{"compound": "amorphous InGaZnO₄ with a low mass density of 5.53 g cm⁻³", "system": "Zn atom (bonded to 5 O; 2.40 Å from the defect) at interstitial H (charge +1; as a hydroxyl; nearest metals Zn at 2.4 Å, Ga at 2.6 Å, Ga at 2.6 Å, In at 3.1 Å and Zn at 3.2 Å)", "method": "LAK on r2SCAN geometries", "remark": "such values missed their lab check; a learned potential made the glass", "electric quadrupole interaction constant C_Q(⁶⁷Zn) [MHz]": -19.3}